When N_Si in diamond cubic Si (1E20 defects/cm3 of charge -1, N relaxes away from the ideal site, phonon scattering by carriers not included) is calculated with r²SCAN + T-matrix and Boltzmann transport (remark: this method missed its lab check on dopants that give free carriers), the mean defect-induced phonon scattering rate at 1 THz is 0.39 ns⁻¹, the mean defect-induced phonon scattering rate at 1.5 THz is 2.5 ns⁻¹, the mean defect-induced phonon scattering rate at 2 THz is 13 ns⁻¹, the mean defect-induced phonon scattering rate at 3 THz is 200 ns⁻¹, the mean defect-induced phonon scattering rate at 4 THz is 90 ns⁻¹ and the mean defect-induced phonon scattering rate at 6 THz is 130 ns⁻¹.

We ran harmonic transition-state theory on rev-vdW-DF2 on the decomposition of surface-bound CH3NH2 to surface-bound CH3NH and hydrogen adatom on Ru(10-11) (remark: this method missed its lab check on barriers) and found that its 200 °C forward rate constant, log10(k/s⁻¹) is 5.0, its 300 °C forward rate constant, log10(k/s⁻¹) is 6.3, its 400 °C forward rate constant, log10(k/s⁻¹) is 7.2, its 300 °C reverse rate constant per site at unit coverages, log10(k/s⁻¹) is 1.7 and its log10 of the reactive sticking coefficient at 300 °C is 0.0.

We ran RPBE at r²SCAN's lattice on the O_i–Hf_Si complex in beta-Si3N4 (charge state -2, C1 symmetry, close to Cs) and found that its bond length r(O–Si) in the defect centre is 1.648 Å.

When Co_Hf in ordered Hf0.5Zr0.5O2 (Pc) (total magnetization (μB): 3 for q = -2, 2 for q = -3) is calculated with HISS (remark: the host itself traps this carrier about as well; this method missed its lab check), the (2−/3−) CTL above the VBM is 6.28 eV and the (2−/3−) CTL below the CBM is 0.22 eV.

When B2H6/Si0.5Ge0.5(100)-p(2×2), bare surface, buckled dimers (0.82 intact molecules per nm²) is calculated with r²SCAN+rVV10 (remark: one random arrangement of the alloy), the deformation energy of the surface is 0.06 eV, the adsorbate preparation energy is 0.08 eV, the adsorbate-surface interaction energy E_int at the adsorbed geometry is -0.55 eV and the dispersion component of the adsorption energy from the nonlocal correlation functional is -0.19 eV.

When the reaction SiClF* → SiF* + Cl* on Ru/Si-terminated CsCl-type RuSi(110) is calculated with optB88-vdW//rev-vdW-DF2 (remark: not checked against measurements), the reaction energy relative to isolated adsorbed species, without coadsorbate interactions is 0.56 eV.

We ran CCSD(T)//ωB97X-D3(BJ) on gaseous C2F5Br (name: bromopentafluoroethane) and found that its vertical ionization energy is 11.81 eV and its adiabatic IP is 11.38 eV.

We ran r²SCAN + Landauer transport on the fcc Cu(111) / fcc Ir(111) junction (mean of 3 small samples, listed from the bottom up, matched at 13:12 surface cells, strained by up to 1.7%, each crystal's close-packed rows turned from the last one's by 16°, with about 50% of the atoms exchanged at random between the two interfacial planes) (remark: this method missed its lab check on sharp joins of pure metals; the mixing is imposed, and needn't be stable) and found that its resistance–area product (RA) is 0.886 fΩ m².

When the reaction [C4H9S]* + TaCl5 → Cl* + [C4H9S]TaCl4 at a full inhibitor layer of butanethiol (bound by BuSH → C4H9S* + ½ H2; 5.9 per nm²) on Mo (110), bare (A = 1.54 nm² per cell) is calculated with r²SCAN+rVV10 (remark: an inhibitor lifts off the surface, over an unknown barrier; includes a rearrangement of the surface), the q_Bader of the reacting Mo atom at the transition state is 0.04 e, the q_Bader of the reacting S atom at the transition state is -0.49 e, the q_Bader of the reacting Ta atom at the transition state is 1.84 e and the q_Bader of the reacting Cl atom at the transition state is -0.65 e.

We ran ωB97M-V//ωB97X-D3(BJ) (ωB97X-V for some structures) on the gas-phase reaction MoOF4 + SiH3NHSiH3 → MoO(N(SiH3)2)F3 + HF (second reactant: a molecular model of an imide bridge; surface modeled: silicon nitride) (remark: not checked against measurements) and found that its enthalpy of the singlet transition state relative to the separated reactants at 298 K is 38.3 kJ mol⁻¹.

When H2O adsorbed on a full inhibitor layer of (dimethylamino)trimethylsilane (bound by SiMe3(NMe2) + H* → SiC3H9* + C2H7N; 2.5 per nm²) on amorphous HfO2 with 6.7 OH per 100 Å² of surface (A = 1.19 nm² per cell) is calculated with r²SCAN+rVV10 (remark: this method missed its lab check on layers' densities and losses; one patch of a glass that a learned potential made), the ΔE_ads for the molecularly adsorbed state (negative = stable) is -1.02 eV.

We ran RPBE on P at the coincidence interface of Mo(110) with TiN(001) (one solute atom per 0.84 nm², matched at 12:10 surface cells, rotated by 26.2°, TiN strained by -1.9% and -4.1%) (remark: the same calculation in r2SCAN missed its lab check; an idealized interface, with no sites tried inside the TiN; the fracture surfaces are metastable) and found that its Rice-Wang change in work of separation per solute atom, solute on the TiN fracture surface (negative if embrittling) is 2.97 eV.

We ran transition-state theory with Eckart tunneling on PW6B95-D3(BJ)//ωB97X-D3(BJ) on the gas-phase reaction CH3CH2OH + Si(OH)(OSiH3)3 → H2O + Si(OSiH3)3(OCH2CH3) (second reactant: a molecular model of a lone silanol; surface modeled: silica) (remark: not checked against measurements) and found that its log10 k at 100 °C (high-pressure limit, k in cm³ molecule⁻¹ s⁻¹) is -27.5, its log10 k at 200 °C (high-pressure limit, k in cm³ molecule⁻¹ s⁻¹) is -25.3, its log10 k at 300 °C (high-pressure limit, k in cm³ molecule⁻¹ s⁻¹) is -23.9 and its log10 k at 400 °C (high-pressure limit, k in cm³ molecule⁻¹ s⁻¹) is -22.8.

When a Mg atom (in C5H5Mg; bonded to 5 C, and to 3 O of the surface) of the adsorbed product of the step O-H* + MgCp2 → O-Mg(C5H5)* + CpH on hydroxylated MgO(111) substrate with 13.1 × 10¹⁴ bridging OH groups/cm² (coverage 1.09 × 10¹⁴ cm⁻²) is calculated with HSE06 ΔSCF on r²SCAN+rVV10 geometries (remark: its lab check passed, but had no case like this; the product may have lower forms), the Mg 2p3/2 binding energy shift relative to the substrate peak is 1.21 eV.

We ran LAK on r²SCAN geometries on an O atom (bonded to 2 In and 1 Zn; 2.64 Å from the defect) at interstitial H (charge -1; as H on metal; nearest metals Zn at 1.8 Å, In at 1.9 Å, Zn at 3.0 Å, Zn at 3.1 Å and In at 3.2 Å) in In-Ga-Zn oxide (amorphous, 4:2:3 metal atomic ratio) (remark: such values missed their lab check; a learned potential made the glass; usually not the lowest form at this charge) and found that its C_Q(¹⁷O) is 4.40 MHz.

When an O atom (bonded to 2 In and 1 Ga; to 2 In, 1 Ga and 1 Zn without the defect; 3.93 Å from the defect) at interstitial H (charge -1; as a hydroxyl; nearest metals Ga at 2.3 Å, In at 2.4 Å, Ga at 2.4 Å, Ga at 2.6 Å and In at 3.0 Å) in non-crystalline InGaZnO4 is calculated with LAK on r²SCAN geometries (remark: such values missed their lab check; a learned potential made the glass; metals trap two of the electrons, and in HSE06 such forms are almost never as stable as charge +1; includes a lasting rearrangement of the glass), the C_Q(¹⁷O) is 4.45 MHz.

We ran HSE06 on the H_i–Va_O complex in hafnon (HfSiO4) (charge -2, spin 1/2, about C1 symmetry, nucleus: O with 1 Si at 1.62 Å and 2 Hf at 2.09 to 2.27 Å, 2.27 Å from the atom with the most spin) and found that its spin-up minus spin-down p occupation in the atom's PAW sphere is 0.014 electrons.

We ran r²SCAN+rVV10 on antipolar o-Hf0.5Zr0.5O2 (Pbca) with 6.25% of cation sites occupied by Ca and 12.5% by Nb (zero external stress, random alloy modelled by one Hf13Zr13Nb4Ca2O64 SQS) and found that its Ca effective coordination number is 6.7, its mean bond length of calcium atoms is 2.297 Å, its O effective coordination number is 3.3 and its mean bond length of oxygen atoms is 2.126 Å.

We ran r²SCAN+rVV10 on the band of the Si-O stretch of OH bonded to Si (mixed with the motion of the slab's own bonds; the higher in wavenumber of 2 such; one mode per cell) at the reacting site before the step O-Hf(C5H5)(NMe2)2* → O-HfH(C5H5)(NMe2)* + MeN=CH2 (earlier: HfCp(NMe2)3 binds at O-H and loses NMe2 as HNMe2) on (101)-oriented alpha-cristobalite SiO2 with 4.9 Q3 Si-OH surface sites per nm² (in-plane cell area of 1.6 nm²) (remark: not checked against measurements) and found that its infrared band strength per cell for out-of-plane polarisation is 76 km/mol.

We ran PBEsol on the (210) twin boundary in C54 TiSi2 (with a the shortest axis and c the longest) (remark: not checked against measurements) and found that its excess energy of the grain boundary per unit area is 1.771 J/m².

We ran rev-vdW-DF2 on SiH3I_ads → SiH3_ads + I_ads on silicon-terminated NiSi2(111) and found that its Si-I bond length in the transition state (breaking bond) is 2.64 Å, its imaginary frequency of the transition state (magnitude, rigid slab) is 139 cm^-1, its net Bader charge of the adsorbate at the transition state is -0.04 e and its ZPE correction to E_a,fwd is -0.03 eV.

When the reaction Hf* + 4 F* + HCl(g) → Hf vacancy + HfF3Cl(g) + HF(g) at a top Hf atom (originally bonded to 6 F) on (100) surface of HfF4 (surface area of 1.52 nm² per cell) is calculated with HSE06-D3(BJ)//r²SCAN+rVV10 (remark: r2SCAN+rVV10 missed its lab check on which materials etch), the overall reaction energy, normalized per atom removed is 3.35 eV.

We ran optB88-vdW//r²SCAN+rVV10 on the reaction PhPO3H2 → C6H6O3P* + H* (by O-H scission; PhPO3H2 = phenylphosphonic acid) on bare W(110) (1.13 nm² cell) (remark: not checked against measurements) and found that its reaction energy to the adsorbed products relative to the separated reactants (annealed surface) is -5.31 eV.

We ran rev-vdW-DF2 on CpAl(N(CH3)2)2 on Al/Sc-terminated Al3Sc(111) (remark: this method missed its lab check on binding energies) and found that its harmonic Gibbs free energy of adsorption at 10 Pa and 200 °C is -0.53 eV, its harmonic Gibbs free energy of adsorption at 10 Pa and 300 °C is -0.19 eV and its harmonic Gibbs free energy of adsorption at 10 Pa and 400 °C is 0.13 eV.